Computed values

According to DFT-r2SCAN, triclinic LaBa3BC25F5 (space group P1) has an elongation of the equilibrium crystal shape of 1.07, a flatness of the Wulff polyhedron of 8.02, an area fraction of the dominant facet family in the Wulff shape of 72 %, an average surface energy of the equilibrium crystal shape of 0.62 J m-2 and a sphericity of the Wulff shape of 0.49.